Calculated properties

With PET-OMAD-S (machine-learned potential), we obtain for a neutral C-site vacancy (V_C) in rhombohedral TiNbC2 (R-3m, No. 166) (28-atom simulation cell, with respect to the elemental phases) a ΔEf of 0.57 eV. Calculations on FeB-type TiSi(001) (Pnma, No. 62) (5.0 Å thick) with LDA yield a work function Φ of 4.48 eV. With revTPSS, we obtain for cubic Si4Ge3C (P-43m, No. 215) an electronic DOS in a window of about ±0.4 eV centered on the Fermi energy of 0.109 states/eV per atom. Calculations on Sr2ZrSnO6 (P4/mbm) with PBE yield a mean atomic volume of 13.9 Å³ per atom.